Computed values

An O atom (bonded to 1 In and 2 Ga; 2.76 Å from the defect) at an O vacancy holding one H (charge -1; as H on metal; the missing O was bonded to 1 In, 1 Ga and 1 Zn; nearest metals Ga at 1.7 Å, Zn at 1.9 Å, Zn at 2.9 Å, In at 3.2 Å and In at 3.6 Å) in a-InGaZnO<sub>4</sub> at a low density of 5.24 g/cm³ was studied in DFT (r2SCAN) (remark: such values missed their lab check; a learned potential made the glass; it may ionize in a larger cell; metals trap two of the electrons, and in HSE06 such forms are almost never as stable as charge +1), where its C_Q(¹⁷O) equals 5.30 MHz and its asymmetry parameter η of the electric field gradient tensor equals 0.68. Within HSE06 on r2SCAN geometries, an O atom (bonded to 2 Ga and 1 Zn; 2.80 Å from the defect) at an O vacancy holding one H (charge -1; as H on metal; the missing O was bonded to 3 Ga; nearest metals Ga at 1.3 Å, Ga at 2.0 Å, Ga at 2.4 Å, Ga at 3.0 Å and Ga at 3.5 Å) in a-Ga-Zn-O (cation ratio Ga:Zn = 5:1) (remark: such values missed their lab check; a learned potential made the glass; metals trap two of the electrons, and in HSE06 such forms are almost never as stable as charge +1) is found to have a C_Q(¹⁷O) of 5.15 MHz. Within LAK on r2SCAN geometries, an O atom (bonded to 1 In and 2 Ga; to 1 In and 3 Ga without the defect; 3.98 Å from the defect) at an O vacancy holding one H (charge +1; as H on metal; the missing O was bonded to 1 In and 2 Ga; nearest metals Ga at 1.8 Å, In at 1.9 Å, Ga at 2.2 Å, Ga at 3.6 Å and Ga at 3.7 Å) in amorphous In-Ga-Zn-O (In:Ga:Zn = 1:2:1) (remark: such values missed their lab check; a learned potential made the glass; includes a lasting rearrangement of the glass) is found to have a C_Q(¹⁷O) of 4.68 MHz. An O atom (bonded to 1 In, 1 Ga and 2 Zn; 3.71 Å from the defect) at an O vacancy holding one H (charge +1; as H on metal; the missing O was bonded to 1 In, 1 Ga and 2 Zn; nearest metals Ga at 1.8 Å, Zn at 1.9 Å, In at 2.4 Å, Zn at 2.6 Å and Ga at 3.6 Å) in amorphous In-Ga-Zn-O (In:Ga:Zn = 1:3:2) was studied in HSE06 on r2SCAN geometries (remark: such values missed their lab check; a learned potential made the glass), where its C_Q(¹⁷O) equals -2.88 MHz. An O atom (bonded to 2 In and 2 Zn at 2.05 to 2.26 Å) in a-In-Zn-O (cation ratio In:Zn = 2:1) (melt-quench model no. 2, without defects) was studied in DFT (r2SCAN) (remark: such values missed their lab check; a learned potential made the glass), where its C_Q(¹⁷O) equals -2.84 MHz and its asymmetry parameter η of the electric field gradient tensor equals 0.89. An O atom (bonded to 2 Ga and 1 Zn at 1.83 to 1.90 Å) in amorphous In-Ga-Zn-O (In:Ga:Zn = 2:2:1) (melt-quench model no. 5, without defects) was studied in r2SCAN with semicore states (remark: such values missed their lab check; a learned potential made the glass), where its C_Q(¹⁷O) equals 5.83 MHz. Within HSE06 on r2SCAN geometries, an O atom (bonded to 3 In and 1 Zn at 1.96 to 2.41 Å) in amorphous In-Ga-Zn-O (In:Ga:Zn = 4:2:3) (melt-quench model no. 6, without defects) (remark: such values missed their lab check; a learned potential made the glass) is found to have a C_Q(¹⁷O) of 2.74 MHz. Within HSE06 on r2SCAN geometries, an O atom (bonded to 1 In, 1 Ga and 2 Zn at 1.91 to 2.14 Å) in amorphous In-Ga-Zn-O (In:Ga:Zn = 3:1:2) (melt-quench model no. 6, without defects) (remark: such values missed their lab check; a learned potential made the glass) is found to have a C_Q(¹⁷O) of 3.29 MHz. An O atom (bonded to 2 In and 2 Ga at 2.07 to 2.14 Å) in a-In-Ga-O (cation ratio In:Ga = 1:2) (melt-quench model no. 1, without defects) was studied in DFT (r2SCAN) (remark: such values missed their lab check; a learned potential made the glass; the sign means little, as η is near 1), where its C_Q(¹⁷O) equals 1.72 MHz and its asymmetry parameter η of the electric field gradient tensor equals 0.98. Within LAK on r2SCAN geometries, an O atom (bonded to 1 In, 2 Ga and 1 Zn; 3.56 Å from the defect) at interstitial H (charge +1; as a hydroxyl; nearest metals Ga at 2.4 Å, Zn at 2.5 Å, Ga at 3.2 Å, In at 3.3 Å and In at 3.6 Å) in amorphous In-Ga-Zn-O (In:Ga:Zn = 1:1:2) (remark: such values missed their lab check; a learned potential made the glass) is found to have a C_Q(¹⁷O) of 2.06 MHz. Within DFT (r2SCAN), an O atom (bonded to 3 In and 1 Zn; 3.86 Å from the defect) at interstitial H (charge -1; as H on metal; nearest metals In at 1.7 Å, In at 2.1 Å, In at 3.1 Å, Ga at 3.2 Å and Ga at 3.4 Å) in amorphous In-Ga-Zn-O (In:Ga:Zn = 4:1:1) (remark: such values missed their lab check; a learned potential made the glass; usually not the lowest form at this charge) is found to have a C_Q(¹⁷O) of 2.87 MHz and an asymmetry parameter η of the electric field gradient tensor of 0.25. Within HSE06 on r2SCAN geometries, an O atom (bonded to 3 In and 1 Zn; 3.95 Å from the defect) at an O vacancy holding one H (charge +1; as H on metal; the missing O was bonded to 3 In and 1 Ga; nearest metals Ga at 2.1 Å, In at 2.2 Å, In at 2.3 Å, In at 2.6 Å and Zn at 3.6 Å) in amorphous In-Ga-Zn oxide (In:Ga:Zn = 3:2:1) (remark: such values missed their lab check; a learned potential made the glass) is found to have a C_Q(¹⁷O) of 3.58 MHz. An O atom (bonded to 3 In and 1 Zn; 3.75 Å from the defect) at interstitial H (charge -1; as a hydroxyl; nearest metals In at 2.6 Å, In at 2.7 Å, In at 2.7 Å, In at 2.8 Å and In at 2.9 Å) in amorphous In-Ga-Zn-O (In:Ga:Zn = 10:1:1) was studied in HSE06 on r2SCAN geometries (remark: such values missed their lab check; a learned potential made the glass; it may ionize in a larger cell; metals trap two of the electrons, and in HSE06 such forms are almost never as stable as charge +1; the sign means little, as η is near 1), where its C_Q(¹⁷O) equals 2.95 MHz. Within DFT (r2SCAN), an O atom (bonded to 3 In and 1 Ga at 1.87 to 2.32 Å) in amorphous In-Ga-Zn-O (In:Ga:Zn = 3:1:1) (melt-quench model no. 2, without defects) (remark: such values missed their lab check; a learned potential made the glass) is found to have a C_Q(¹⁷O) of 2.71 MHz and an asymmetry parameter η of the electric field gradient tensor of 0.40. An O atom (bonded to 3 Ga; 3.45 Å from the defect) at interstitial H (charge -1; as H on metal; nearest metals Ga at 1.5 Å, Ga at 3.0 Å, Ga at 3.1 Å, Ga at 3.1 Å and Ga at 3.2 Å) in amorphous Ga<sub>2</sub>O<sub>3</sub> was studied in HSE06 on r2SCAN geometries (remark: such values missed their lab check; a learned potential made the glass; usually not the lowest form at this charge), where its C_Q(¹⁷O) equals 6.63 MHz. An O atom (bonded to 2 Ga and 1 Zn; 3.89 Å from the defect) at interstitial H (charge -1; as a hydroxyl; nearest metals Zn at 2.6 Å, Zn at 2.6 Å, Zn at 2.6 Å, Zn at 2.7 Å and Zn at 2.7 Å) in a-Ga-Zn-O (cation ratio Ga:Zn = 2:1) was studied in HSE06 on r2SCAN geometries (remark: such values missed their lab check; a learned potential made the glass; metals trap two of the electrons, and in HSE06 such forms are almost never as stable as charge +1; includes a lasting rearrangement of the glass), where its C_Q(¹⁷O) equals -5.14 MHz. Within DFT (r2SCAN), an O atom (bonded to 2 In and 1 Ga at 1.82 to 2.34 Å) in amorphous In-Ga oxide (In:Ga = 3:1) (defect-free, quenched sample 4) (remark: such values missed their lab check; a learned potential made the glass) is found to have a C_Q(¹⁷O) of 4.71 MHz and an asymmetry parameter η of the electric field gradient tensor of 0.54. Within LAK on r2SCAN geometries, an O atom (bonded to 1 Ga and 3 Zn; to 4 Zn without the defect; 2.38 Å from the defect) at an O vacancy (charge 0; the missing O was bonded to 2 Ga and 1 Zn; nearest metals Ga at 1.6 Å, Ga at 1.6 Å, Zn at 2.9 Å, Zn at 3.4 Å and Zn at 3.4 Å) in a-Ga-Zn-O (cation ratio Ga:Zn = 1:2) (remark: such values missed their lab check; a learned potential made the glass; includes a lasting rearrangement of the glass; the sign means little, as η is near 1) is found to have a C_Q(¹⁷O) of 2.01 MHz. Within LAK on r2SCAN geometries, an O atom (bonded to 2 In, 1 Ga and 1 Zn; 2.85 Å from the defect) at interstitial H (charge -1; as H on metal; nearest metals Zn at 1.7 Å, In at 2.0 Å, In at 2.6 Å, Zn at 3.0 Å and Ga at 3.1 Å) in amorphous In-Ga-Zn oxide (In:Ga:Zn = 5:1:6) (remark: such values missed their lab check; a learned potential made the glass; usually not the lowest form at this charge) is found to have a C_Q(¹⁷O) of -2.53 MHz. Within r2SCAN with semicore states, an O atom (bonded to 2 In, 1 Ga and 1 Zn at 1.85 to 2.27 Å) in amorphous In-Ga-Zn-O (In:Ga:Zn = 2:1:1) (melt-quench model no. 7, without defects) (remark: such values missed their lab check; a learned potential made the glass) is found to have a C_Q(¹⁷O) of 1.20 MHz. Within LAK on r2SCAN geometries, an O atom (bonded to 3 In; 3.55 Å from the defect) at interstitial H (charge +1; as a hydroxyl; nearest metals In at 2.7 Å, In at 2.7 Å, In at 2.8 Å, In at 3.1 Å and In at 3.3 Å) in amorphous In<sub>2</sub>O<sub>3</sub> (remark: such values missed their lab check; a learned potential made the glass; includes a lasting rearrangement of the glass) is found to have a C_Q(¹⁷O) of 5.09 MHz. An O atom (neighbours Zn at 1.93 Å (which has 4 O), Zn at 1.95 Å (4 O), Zn at 2.01 Å (5 O), In at 2.45 Å (4 O); 3.71 Å from the defect) at an O vacancy holding one H (charge -1; as H on metal; the missing O was bonded to 1 In, 1 Ga and 2 Zn; nearest metals Ga at 1.9 Å, Zn at 2.0 Å, Zn at 2.3 Å, In at 2.9 Å and Zn at 3.5 Å) in amorphous In-Ga-Zn-O (In:Ga:Zn = 1:3:6) was studied in DFT (r2SCAN) (remark: such values missed their lab check; a learned potential made the glass; it may ionize in a larger cell; metals trap two of the electrons, and in HSE06 such forms are almost never as stable as charge +1), where its C_Q(¹⁷O) equals -2.76 MHz and its asymmetry parameter η of the electric field gradient tensor equals 0.57. Within DFT (r2SCAN), an O atom (bonded to 1 Ga and 2 Zn; 3.26 Å from the defect) at an O vacancy holding two H (charge +2; as one H on metal and a hydroxyl; the missing O was bonded to 1 In and 3 Zn; nearest metals Zn at 1.9 Å, Zn at 2.0 Å, Zn at 2.4 Å, In at 2.6 Å and Ga at 3.1 Å) in amorphous In-Ga-Zn-O (In:Ga:Zn = 1:1:4) (remark: such values missed their lab check; a learned potential made the glass) is found to have a C_Q(¹⁷O) of 4.71 MHz and an asymmetry parameter η of the electric field gradient tensor of 0.63. Within HSE06 on r2SCAN geometries, an O atom (bonded to 2 In and 2 Zn; 3.20 Å from the defect) at an O vacancy holding two H (charge 0; as two H on metals; the missing O was bonded to 3 In and 1 Zn; nearest metals In at 2.0 Å, In at 2.5 Å, Zn at 2.5 Å, In at 2.7 Å and In at 2.8 Å) in amorphous In-Ga-Zn oxide (In:Ga:Zn = 5:1:3) (remark: such values missed their lab check; a learned potential made the glass; includes a lasting rearrangement of the glass) is found to have a C_Q(¹⁷O) of 2.57 MHz.